Simulation summary

Ti2AlN (space group P63/mmc) | DFT (r2SCAN) | average on-site harmonic force constant for titanium 250 N/m | average on-site harmonic force constant for aluminum 110 N/m | average on-site harmonic force constant for nitrogen 262 N/m
SrPb2O2Se (space group P2_1/m, no. 11), calculated at 600 K | DFT (r2SCAN) | phonon frequency at which cumulative κ_lat reaches 50% of the total 35 cm⁻¹ | phonon frequency at which cumulative κ_lat reaches 90% of the total 445 cm⁻¹